Computed values

* tetragonal Fe8BaK7Se8S8 (P-4m2): r2SCAN+rVV10 formation enthalpy -1.0 eV/atom
* Dy2ScGe2 (P4/mbm): r2SCAN meta-GGA formation enthalpy -0.9 eV/atom